[DFT (r2SCAN)] 4H-SiC [P6_3mc, No. 186], (Cl_C + Al_Si) complex, most favourable atomic arrangement for each defect charge (remark: not checked against measurements): Ω_rel at q = 0 = 14.7 Å^3, slope of the defect formation energy versus biaxial strain in the (001) plane (tensile positive) for charge state 0 = -449 meV/%, strain derivative of the defect formation energy for uniaxial stress along [100] (tensile strain positive), charge state 0, minimum over defect orientations = -194 meV/%, highest slope of formation energy vs. tensile strain among defect orientations, uniaxial stress along [100], charge 0 = -152 meV/%
[transition-state theory on RPBE with r2SCAN+rVV10's prefactor] isolated Al(ads) on biaxially strained Ta(110) (ε = −3%, compressive) (remark: not checked against measurements): adatom hop rate per path along the easy diffusion direction at 25 °C = 1e+08 s⁻¹, adatom hop rate per path along the easy diffusion direction at 100 °C = 8.6e+08 s⁻¹, adatom hop rate per path along the easy diffusion direction at 250 °C = 1e+10 s⁻¹, adatom hop rate per path along the easy diffusion direction at 400 °C = 3.9e+10 s⁻¹